CaSrN4 (space group C2) was studied in PET-OMAD-S (machine-learned potential), where its bulk modulus B_0 equals 67 GPa.

Within r2SCAN meta-GGA, Zr2Mn2CSi2 (space group I4/mmm) (remark: doubtful) is found to have a bulk modulus B_0 of 134 GPa.